The etch step (*N)2(*NH)Si(OCH3) + HF(g) → (*N)2(*NH)SiF + CH3OH(g) (HF replacing OCH3) on β-Si3N4(0001) with NH2 and NH coverages of 6.0 and 6.0 nm⁻² (simulation box with 1.50 nm² in-plane area) was studied in HSE06-D3(BJ)//r2SCAN+rVV10 (remark: r2SCAN+rVV10 missed its lab check on barriers), where its activation barrier (from the adsorbed state) equals 2.02 eV, its transition-state energy (relative to the separated reactants) equals 1.37 eV and its reverse barrier (from the adsorbed products) equals 2.20 eV.
The reaction O-H* + O-AlMe2* → (O)2AlMe* + CH4 (later ligand exchange; following O-H* + AlMe3 → O-AlMe2* + CH4; the grafted Al is bonded to one O and one OH of the surface) on amorphous SiO2 surface bearing 4.1 OH groups per nm² (slab model with a 1.45 nm² lateral cell) was studied in RPBE//r2SCAN+rVV10 (remark: r2SCAN+rVV10 missed its lab check on barriers; a higher saddle may lie on the way; one patch of a glass that a learned potential made), where its activation barrier equals 0.64 eV and its reverse barrier (from the adsorbed products) equals 1.53 eV.
The reaction GeH4(g) + Cl* → GeH3* + HCl(g) (exchange with a surface group; the two bonds swap partners) at a surface Si atom on Si(110) surface with Cl termination (slab model with a 1.25 nm² lateral cell) was studied in RPBE//r2SCAN+rVV10 (remark: not checked against measurements; includes the strain of a crowded layer), where its activation barrier (from the adsorbed state) equals 4.18 eV, its transition-state energy (relative to the separated reactants) equals 4.26 eV and its reverse barrier (from the adsorbed products) equals 0.38 eV.
The reaction SiHCl3(g) → SiHCl2* + Cl* (dissociative adsorption; SiHCl2 goes to the Ge atom and Cl to the Si atom) at the two atoms of one dimer (bare Ge and bare Si) on otherwise H-saturated Ge(001)(2×1) (slab model with a 2.56 nm² lateral cell) was studied in HSE06-D3(BJ)//r2SCAN+rVV10 (remark: r2SCAN+rVV10 missed its lab check on barriers), where its activation barrier (from the adsorbed state) equals 0.34 eV, its transition-state energy (relative to the separated reactants) equals -0.30 eV, its reverse barrier equals 2.04 eV and its overall barrier (largest rise from any state to a later one) equals 0.34 eV.
Within rev-vdW-DF2//r2SCAN+rVV10, the reaction O-H* + InMe3 → O-InMe2* + CH4 (InMe3 = trimethylindium) on a-HfO2 with an OH site density of 6.7 sites/nm² (1.19 nm² of surface per supercell) (remark: r2SCAN+rVV10 missed its lab check on barriers; one patch of a glass that a learned potential made) is found to have an activation barrier (from the adsorbed state) of 0.40 eV and a transition-state energy (relative to the separated reactants) of -0.56 eV.
Within HSE06-D3(BJ)//r2SCAN+rVV10, the reaction PhSH → SPh* + H* (by S-H scission; PhSH = benzenethiol) on a-Al2O3 with an OH site density of 7.2 sites/nm² (1.11 nm² of surface per supercell) (remark: r2SCAN+rVV10 missed its lab check on barriers; one patch of a glass that a learned potential made; the slab has a lower form) is found to have an activation barrier (from the adsorbed state) of 0.75 eV and a transition-state energy (relative to the separated reactants) of -0.46 eV.
Within rev-vdW-DF2//r2SCAN+rVV10, the reaction Mo(CO)6 → Mo(CO)5* + CO* (dissociative adsorption) on bare Al(111) facet (slab model with a 1.10 nm² lateral cell) (remark: r2SCAN+rVV10 missed its lab check on barriers) is found to have an activation barrier (from the adsorbed state) of 0.67 eV, a transition-state energy (relative to the separated reactants) of 0.34 eV, a reverse barrier of 0.93 eV and an overall barrier (largest rise from any state to a later one) of 0.67 eV.
The reaction IiPr → C9H15N2* + H* (by C-H scission, on the surface's metal atoms; IiPr = 1,3-diisopropylimidazol-2-ylidene) on TiN (100), bare (1.16 nm² of surface per supercell) was studied in rev-vdW-DF2//r2SCAN+rVV10 (remark: r2SCAN+rVV10 missed its lab check on barriers; crowded by its periodic images), where its activation barrier (from the adsorbed state) equals 1.69 eV.
Within r2SCAN+rVV10, the reaction [C2H3O2]* + TiCl4 → Cl* + [C2H3O2]TiCl3* at a full inhibitor layer of acetic acid (bound by AcOH → C2H3O2* + ½ H2; 7.6 per nm²) on bare Ru(0001) (1.57 nm² cell) (remark: not checked against measurements; the adsorbed precursor is ionized, so this holds only at about one per cell) is found to have an activation barrier (from the adsorbed state) of 1.86 eV.
The reaction H* + H* → H2(g) (recombinative desorption) at two bonded surface atoms (Ge-H and Sn-H) on Ge(110) surface with H termination (slab model with a 1.36 nm² lateral cell) was studied in r2SCAN+rVV10 (remark: this method missed its lab check on barriers; a higher saddle may lie on the way; the surface rearranged as it relaxed), where its activation barrier equals 1.93 eV and its reverse barrier (from the adsorbed products) equals 1.01 eV.
The reaction SiH2Cl2(g) + H* → SiH2Cl* + HCl(g) (exchange with a surface group; the two bonds swap partners) at a surface Ge atom on Ge(111) surface with H termination (slab model with a 1.25 nm² lateral cell) was studied in ωB97M-V//r2SCAN+rVV10 (remark: not checked against measurements), where its activation barrier (from the adsorbed state) equals 2.20 eV, its transition-state energy (relative to the separated reactants) equals 1.92 eV, its reverse barrier (from the adsorbed products) equals 1.63 eV and its overall barrier (largest rise from any state to a later one, desorption included) equals 2.20 eV.